Simulation summary

Compound  System  Theory  Remark  Result
the gas-phase ion-pair formation e⁻ + Ga(O)H → GaH⁺ + O⁻ + e⁻  -  r2SCAN-D4//ωB97X-D3(BJ)  not checked against measurements  thermochemical onset at 0 K 11.41 eV
amorphous InGaZnO4  O atom (bonded to 2 In and 1 Ga; 3.48 Å from the defect) at interstitial H (charge +1; as a hydroxyl; nearest metals Ga at 2.4 Å, Ga at 2.5 Å, In at 2.5 Å, In at 2.6 Å and Zn at 3.3 Å)  LAK on r2SCAN geometries  such values missed their lab check; a learned potential made the glass  oxygen-17 quadrupolar coupling C_Q 4.91 MHz
H2O2 + SiH(OH)(GeH3)(SiH3) reaction yielding H2O + Si(OH)2(GeH3)(SiH3) in water  undissociated molecules at 1 mol/L in pure water, no explicit solvent  r2SCAN-D4/SMD//B3LYP-D4  checked against only a few measurements  ΔrG(25 °C) -427.9 kJ mol⁻¹
PO adsorbed on Ni/Si-terminated NiSi(111)  -  optB88-vdW//rev-vdW-DF2  the same calculation in rev-vdW-DF2 missed its lab check  energy of formation from H2O(g), PH3(g) and H2(g) -1.81 eV
bare Ru(0001)  reaction HfCp(NMe2)3 → C11H22HfN3* + H* (by C-H scission; HfCp(NMe2)3 = (cyclopentadienyl)tris(dimethylamido)hafnium) at a full inhibitor layer of aniline (bound by aniline → C6H6N* + ½ H2; 1.9 per nm²), less one molecule per cell,, 1.57 nm² cell  r2SCAN+rVV10  -  atoms-in-molecules (AIM) charge of the reacting Ru atom at the transition state 0.04 e; atoms-in-molecules (AIM) charge of the reacting C atom at the transition state 0.21 e; atoms-in-molecules (AIM) charge of the reacting H atom at the transition state -0.02 e
disordered RuO2 layer on Ru(0001), with 3.8 OH per nm² (a model of ruthenium's native oxide)  reaction AcOH → OAc* + H* (by O-H scission; AcOH = acetic acid), 1.57 nm² cell, gas at 10 Pa  transition-state theory on rev-vdW-DF2//r2SCAN+rVV10  this method missed its lab check on sticking probabilities; a lower path may exist; its electronic state is in doubt; one patch of a glass that a learned potential made; the saddle may be that of another motion; with estimated vibrations  log10 of the forward rate constant from the adsorbed state (s⁻¹) at 250 °C 8.0
the aqueous conversion of [Hf(H3SiO4)2(OH)2(H2O)2] (octahedral, singlet, ligand bound by 2 O, protonated at O ×6) to [Hf(H3SiO4)2(OH)2(H2O)3] (pentagonal bipyramidal, singlet, ligand bound by 2 O, protonated at O ×6)  balanced by liquid water; ligand, in any protonation state: silicate  LC-ωPBE-D3(BJ)/SMD//B3LYP-D4 with no outer waters  not checked against measurements  ΔG° at 25 °C 30.8 kJ mol⁻¹
a regular O atom near the interface of amorphous Al2O3 on amorphous InGaZn4O7  0.4 Å into the amorphous Al2O3 from interface 2, total charge +1, reaction: O-H → H on another O, sought towards the channel's middle  HISS  one path at one site in one model; not checked against measurements  barrier for the forward reaction 0.36 eV; barrier height for the reverse reaction 0.72 eV; reaction energy ΔEr (EFS − EIS) -0.36 eV